Calculated properties

BaV2O6·H2O in P212121 was studied in vdW-DF3-opt2, where its E_form equals -2.37 eV atom⁻¹.